First-principles data

formula  space group  case  theory  remark  result
Br  Cmce  at 4 GPa  HSE06+D3  -  calculated band gap 2.58 eV
corundum-type Mg4Ta2O9  P-3c1  P-3c1 configuration, 67% heteroatomic pairs  SevenNet-l3i5 (machine-learned potential)  -  energy relative to the P-3c1 ordering with 50% unlike pairs 60.34 meV per atom
monoclinic Rh4NiPtAl6  C2/m  -  hybrid DFT (HSE06)  -  formation enthalpy -1.19 eV atom⁻¹
trigonal Cd3PbSeTe3  P3m1  -  PET-OMat-S (machine-learned potential)  without LO-TO splitting  highest optical phonon frequency at Γ 159 cm-1